Formula & Space group & Case & Theory & Remark & Result \\
\hline
wurtzite aluminium nitride & P6₃mc, hexagonal & C–vacancy complex (C_N–v_N), charge +1, spin 1/2, about Cs symmetry, nucleus: Al with 3 N at 1.84 to 1.90 Å, 3.42 Å from the atom with the most spin & PBEsol on HSE06 geometries & - & ²⁷Al quadrupolar coupling constant 20.3 MHz; Voronoi spin population of the atom 0.134 electrons \\
θ-aluminum(III) oxide & C2/m, monoclinic & Al vacancy defect (v_Al), charge -1, spin 1, on the Al site with 4 O at a mean 1.77 Å, about C2h symmetry, nucleus: Al with 4 O at 1.73 to 1.80 Å, 3.2 Å from the atom with the most spin, mean of 2 alike & HSE06 & the sign means little, as η is near 1 & ²⁷Al quadrupolar coupling constant -5.26 MHz; quadrupole asymmetry parameter 0.95 \\